Simulation summary

Task: estimate the DFT-r2SCAN result for MnRh<sub>2</sub>Ga (Fm-3m) (-1.5% [001] uniaxial strain).
Answer: lowest optical phonon at the zone centre (negative if imaginary) 187.3 cm⁻¹

Task: estimate the Tersoff (force field) result for GaAs (P4<sub>2</sub>/mnm) (+2.4% biaxial strain parallel to (001)).
Answer: lowest optical phonon at the zone centre (negative if imaginary) 33.12 cm⁻¹